First-principles data

According to HSE06, In3GaS2Se4 in Cm (remark: doubtful: it includes the strain energy of another functional's geometry) has an In2SSe2–Ga2SSe2 mixing energy (I41md endmembers as reference) of -0.212 meV/atom.